DFT results

reaction Ni(EtCp)2* → Ni(EtCp)* + (EtCp)* on Ni/Si-terminated NiSi(111) precovered with 2.6 N(CH3)2 per nm², 1.54 nm² of surface per periodic cell
functional: harmonic transition-state theory on RPBE//rev-vdW-DF2
remark: a lower path may have been missed; any barrier to entering the layer is left out; only an estimate, as no saddle converged; may be too fast, as any rise to the separated fragments isn't counted
log₁₀ of the reaction probability per gas-surface collision at 300 °C, without blocking by the layer: -26.4

decomposition HCOOH* → HCO* + OH* at 1.2 (EtCp) nm⁻² precoverage on Ir(111), 1.61 nm² of surface per periodic cell
functional: harmonic transition-state theory on r2SCAN+rVV10//rev-vdW-DF2
remark: the same calculation in rev-vdW-DF2 missed its lab check on clean surfaces' barriers; any barrier to entering the layer is left out
log₁₀ of the reaction probability per gas-surface collision at 300 °C, without blocking by the layer: -0.1

reaction Cu(P(CH3)3)(Cp)* → Cu(P(CH3)3)* + (Cp)* on Al-terminated θ-CuAl2(001) precovered with 6.6 CH3 per nm², 1.83 nm² of surface per periodic cell
functional: harmonic transition-state theory on r2SCAN+rVV10//rev-vdW-DF2
remark: the same calculation in rev-vdW-DF2 missed its lab check on clean surfaces' barriers; the saddle has no imaginary mode on a rigid slab; the surface itself rearranges; the layer rearranges into a higher form than its reference, and a lower one may exist; may be too fast, as any rise to the separated fragments isn't counted
log₁₀ of the reaction probability per gas-surface collision at 300 °C, without blocking by the layer: -4.2

splitting of surface-bound HI into hydrogen and iodine adatoms on the (0001) face of ruthenium already carrying 6.9 CH3 per square nanometer, 1.02 nm² of surface per periodic cell
functional: harmonic transition-state theory on r2SCAN+rVV10//rev-vdW-DF2
remark: the same calculation in rev-vdW-DF2 missed its lab check on clean surfaces' barriers; the saddle has no imaginary mode on a rigid slab; any barrier to entering the layer is left out; the saddle is mainly another motion than the bond's breaking
log₁₀ of the reaction probability per gas-surface collision at 300 °C, without blocking by the layer: -3.0

dissociation of NbI5* into NbI4* and I* on the Si-terminated NbSi2(10-12) surface precovered with 13.7 Si atoms/nm², 1.53 nm² of surface per periodic cell
functional: harmonic transition-state theory on optB88-vdW//rev-vdW-DF2
remark: the same calculation in rev-vdW-DF2 missed its lab check on clean surfaces' barriers; the layer has a lower arrangement that the search missed; the barrier may be too high, as the path starts above the reactants' lowest state; no saddle was found on the path; may be too fast, as any rise to the separated fragments isn't counted
base-10 logarithm of the reactive sticking coefficient at 300 °C: 0.0

(CH3)3CNH2(ads) → (CH3)3CNH(ads) + H(ads) on Mo(110) at a CH2CHCH2 precoverage of 2.7 nm⁻², 1.12 nm² of surface per periodic cell
functional: harmonic transition-state theory on optB88-vdW//rev-vdW-DF2
remark: the same calculation in rev-vdW-DF2 missed its lab check on clean surfaces' barriers; the barrier may be too high, as the path starts above the reactants' lowest state; any barrier to entering the layer is left out; may be too fast, as any rise to the separated fragments isn't counted
log₁₀ of the reaction probability per gas-surface collision at 300 °C, without blocking by the layer: -2.0

reaction Ni(CH2CHCH2)(Cp)* → Ni(Cp)* + CH2CHCH2* on Ni-terminated δ-Ni2Si(100) (axes b < a < c) precovered with 2.9 N(CH3)2 per nm², 1.05 nm² of surface per periodic cell
functional: harmonic transition-state theory on optB88-vdW//rev-vdW-DF2
remark: the same calculation in rev-vdW-DF2 missed its lab check on clean surfaces' barriers; the surface itself rearranges; the layer rearranges into a higher form than its reference, and a lower one may exist; may be too fast, as any rise to the separated fragments isn't counted
log₁₀ of the reaction probability per gas-surface collision at 300 °C, without blocking by the layer: -0.7

loss of one Cl atom from adsorbed RhCl(PF3)2 to the Rh(211) surface, leaving Rh(PF3)2* and Cl*, at an oxygen precoverage of 7.9 atoms per nm², 1.78 nm² of surface per periodic cell
functional: harmonic transition-state theory on rev-vdW-DF2
remark: this method missed its lab check on clean surfaces' barriers; the barrier may be far too high, as the path may not begin at the reactant's lowest pose; the saddle has no imaginary mode on a rigid slab; the layer rearranges into a higher form than its reference, and a lower one may exist; may be too fast, as any rise to the separated fragments isn't counted
log₁₀ of the reaction probability per gas-surface collision at 300 °C, without blocking by the layer: 0.0

the reaction HF* → F* + H* on Si-terminated MnP-type RhSi(011) (axes b < a < c) precovered with 10.1 F per nm², 1.58 nm² cell
functional: harmonic transition-state theory on r2SCAN+rVV10//rev-vdW-DF2
remark: the same calculation in rev-vdW-DF2 missed its lab check on clean surfaces' barriers; the layer has a lower arrangement that the search missed; the surface itself rearranges; counts from the reactant's rearranged layer; the top may be too high, as its layer is in a higher form than the reactant's; may include a further rebuilding of the surface; any barrier to entering the layer is left out
log₁₀ of the reaction probability per gas-surface collision at 300 °C, without blocking by the layer: -1.8

reaction Ru(acac)2(CO)2* → Ru(acac)2(CO)* + CO* on Al-terminated RuAl(100) precovered with 2.5 CH3 per nm², 1.61 nm² cell, acac: acetylacetonate
functional: harmonic transition-state theory on r2SCAN+rVV10//rev-vdW-DF2
remark: the same calculation in rev-vdW-DF2 missed its lab check on clean surfaces' barriers; any barrier to entering the layer is left out; may be too fast, as any rise to the separated fragments isn't counted
log₁₀ of the reaction probability per gas-surface collision at 300 °C, without blocking by the layer: 0.0

Al(CH3)2Cl* → Al(CH3)Cl* + CH3* on the (110) face of NiAl, Al/Ni-terminated, with 2.4 acac nm⁻² preadsorbed, 1.64 nm² cell, acac: acetylacetonate
functional: harmonic transition-state theory on RPBE//rev-vdW-DF2
remark: the saddle has no imaginary mode on a rigid slab; may be too fast, as any rise to the separated fragments isn't counted
log₁₀ of the reaction probability per gas-surface collision at 300 °C, without blocking by the layer: -17.7

the reaction WCl6* → WCl5* + Cl* on Si-terminated tetragonal WSi2(112) precovered with 14.5 Si per nm², 1.24 nm² cell
functional: harmonic transition-state theory on r2SCAN+rVV10//rev-vdW-DF2
remark: the same calculation in rev-vdW-DF2 missed its lab check on clean surfaces' barriers; the layer rearranges into a lower form than its reference; the search may have missed a lower arrangement of the layer
base-10 logarithm of the reactive sticking coefficient at 300 °C: 0.0

the reaction SiH2I2* → SiH2I* + I* on Si-terminated CoSi2(111) precovered with 3.6 CO per nm², 1.12 nm² cell
functional: harmonic transition-state theory on rev-vdW-DF2
remark: this method missed its lab check on clean surfaces' barriers; any barrier to entering the layer is left out
log₁₀ of the reaction probability per gas-surface collision at 300 °C, without blocking by the layer: -3.1

the reaction SiCl4* → SiCl3* + Cl* on Si-terminated PtSi(011) (axes b < a < c) precovered with 3.8 CH2CHCH2 per nm², 1.58 nm² cell
functional: harmonic transition-state theory on RPBE//rev-vdW-DF2
remark: the barrier may be too high, as the path starts above the reactants' lowest state; the barrier may be too low, as DFT didn't follow the whole path; may be too fast, as any rise to the separated fragments isn't counted
log₁₀ of the reaction probability per gas-surface collision at 300 °C, without blocking by the layer: -13.0

reaction Si2Cl6* → 2 SiCl3* on Si-terminated TaSi2(10-12) precovered with 7.9 Cl per nm², 1.53 nm² of surface per periodic cell
functional: harmonic transition-state theory on RPBE//rev-vdW-DF2
remark: the barrier may be too high, as the path starts above the reactants' lowest state; the surface itself rearranges; counts from the reactant's rearranged layer; the top may be too high, as its layer is in a higher form than the reactant's; may include a further rebuilding of the surface; DFT didn't follow the whole path; may be too fast, as any rise to the separated fragments isn't counted
log₁₀ of the reaction probability per gas-surface collision at 300 °C, without blocking by the layer: -48.2

SiH3CH3* → CH3* + SiH3* on C54-TiSi2(111) (Si-terminated) with 17.6 Ti/nm² preadsorbed, 1.36 nm² of surface per periodic cell
functional: harmonic transition-state theory on rev-vdW-DF2
remark: this method missed its lab check on clean surfaces' barriers; the barrier may be far too high, as the path may not begin at the reactant's lowest pose; the program warned about an electronic state; the path may rise further; only an estimate, as no saddle converged; further bonds break past the saddle
base-10 logarithm of the reactive sticking coefficient at 300 °C: 0.0